First-principles data

formula & system & functional & remark & result \\
\hline
indium-doped wurtzite GaN (41.7% of cation sites) & cell relaxed to zero stress, single Ga28In20N48 SQS, all units switched together via the layered hexagonal phase & r²SCAN+rVV10 & this method missed its lab check; real films switch at far lower fields & intrinsic coercive field from the maximum slope of the switching path, forward 35.0 MV/cm; intrinsic coercive field from max. dE/dP along the path, backward switching 35.2 MV/cm \\
gas-phase reaction Mo(C2Me2)(CO)5 → Mo(CO)5 + butyne & C2Me2: 2-butyne, butyne: 2-butyne & a collision-limit estimate on CCSD(T)//PBE0-D3(BJ) & not checked against measurements & upper-bound log10 k(p→∞) at 200 °C, with k in s⁻¹ 5.7; upper-bound log10 k(p→∞) at 300 °C, with k in s⁻¹ 7.9; upper-bound log10 k(p→∞) at 400 °C, with k in s⁻¹ 9.4 \\
NH2/NH-terminated amorphous Si3N4 (4.3 NH2/nm², 4.3 NH/nm²) & inhibitor layer of HCOOH (bound by HCOOH + NH2* → CHO2* + NH3), lateral cell area: 1.16 nm² & ωB97M-V//r²SCAN+rVV10 & r2SCAN+rVV10 missed its lab check on layers' densities and losses; one patch of a glass that a learned potential made; the slab has a lower form & coverage-dependent reaction energy per added molecule (0 to 0.9 molecules per nm²) -0.74 eV; coverage-dependent reaction energy per added molecule (0.9 to 1.7 molecules per nm²) -0.51 eV; coverage-dependent reaction energy per added molecule (1.7 to 2.6 molecules per nm²) -0.46 eV; coverage-dependent reaction energy per added molecule (2.6 to 3.4 molecules per nm²) -0.38 eV; coverage-dependent reaction energy per added molecule (3.4 to 4.3 molecules per nm²) -0.42 eV \\
glassy InGaZnO4 & O atom (bonded to 2 In and 2 Ga; 3.45 Å from the defect) at an O vacancy (charge +2; the missing O was bonded to 3 In and 1 Zn; nearest metals In at 2.2 Å, In at 2.4 Å, Zn at 2.5 Å, In at 2.5 Å and Zn at 3.1 Å) & LAK on r²SCAN geometries & such values missed their lab check; a learned potential made the glass & NQCC C_Q for ¹⁷O -1.80 MHz \\
α-cristobalite SiO2(101) with 4.9 single silanols per nm² & band of the antisymmetric N-C stretch of CH3 bonded to N (mixed with the rock of CH3 bonded to N; the higher in wavenumber of 2 such; one mode per cell) at the reacting site after the step O-H* + HfCp(NMe2)3 → O-Hf(C5H5)(NMe2)2* + HNMe2, 1.6 nm² cell & DFT (PBEsol) & the product may have lower forms & mean bond distance of the stretching bonds 1.445 angstrom \\
In-Ga-O in the amorphous phase (In:Ga at. ratio 1:5) & In atom (neighbours O at 2.11, 2.16, 2.18, 2.20, 2.33 and 2.40 Å; nearest metal Ga at 3.17 Å; 6.76 Å from the defect) at an O vacancy holding one H (charge 0; as H on metal; the missing O was bonded to 3 Ga; nearest metals Ga at 1.8 Å, Ga at 2.1 Å, Ga at 2.3 Å, Ga at 3.2 Å and Ga at 3.3 Å) & LAK on r²SCAN geometries & a learned potential made the glass; it may ionize in a larger cell; this form is never the stable one in HSE06 & s-orbital spin population in the atom's PAW sphere 0.001 electrons; p-electron spin moment of the atom within its PAW sphere 0.000 electrons; d contribution to the atomic spin moment inside the PAW sphere 0.000 electrons \\
Ga–N bond cleavage in Ga(OH)2(H2O)-NH2 (a cluster model of GaN) by HF in aqueous solution & 3 additional explicit water molecules, 1 M etchant, pathway in which the metal first binds the incoming group & PBE0-D3(BJ)/SMD//B3LYP-D4 & this method missed its lab check; the metal has fewer neighbors than in many solids, so may react far more easily than its film; the metal may hold too few waters; ωB97M-V's barriers on metals are below measured ones & ΔG‡ at 25 °C (maximum rise in G from the reactants or any prior minimum) 44.5 kJ/mol; log10 k (Eyring, per bond, k in s⁻¹, 25 °C, 1 M etchant) 5.0 \\
argutite (GeO2) & V_{O} center, charge state +2 & DFT (r2SCAN) & - & Bader effective charge of an individual O atom at a distance of 3.9 Å from the defect center -1.31 e \\
c-CeO2(110) (fluorite, Fm-3m, free-standing slab, 8 cation layers) & each surface carrying 2 added H2O per 42 Å² & r²SCAN+rVV10 & not checked against measurements & eff. coordination no., cation layer 1 from the surface, avg. of both faces 6.5; eff. coordination no., cation layer 2 from the surface, avg. of both faces 7.9; eff. coordination no., cation layer 3 from the surface, avg. of both faces 8.0; eff. coordination no., cation layer 4 from the surface, avg. of both faces 8.0 \\
gaseous CHI & name: iodomethylene & CCSD(T)//ωB97X-D3(BJ) & not checked against measurements; a ground state's spin is unsure; spin-contaminated & electron affinity (vertical) 1.44 eV; adiabatic electron affinity (EA_a) 1.71 eV \\
the reaction cyclo[C(CH2CH3)(SiH)CHCHCHCH]* → (EtCp)* + SiH* on Ru/Si-terminated CsCl-type RuSi(110) & - & optB88-vdW//rev-vdW-DF2 & not checked against measurements & surface reaction energy ΔE, each adsorbate in its own cell 0.26 eV \\
ZnO & migration of the silicon interstitial, path: the lowest for long-range travel within one plane, charge +4 & DFT (r2SCAN) & not checked against measurements & diffusion energy barrier 2.55 eV \\